DFT results

We ran r2SCAN+rVV10 on an isolated Na adatom on Al(111) and found that its minimum adatom–Al distance at the TS of the lowest-barrier hop is 3.05 Å, its adatom height at the transition state of the easiest hop, relative to the clean surface's outermost atom is 2.67 Å and its magnitude of the Hirshfeld atomic spin population N↑ − N↓ of the adatom at the easiest hop's saddle point is 0.00 Bohr magnetons.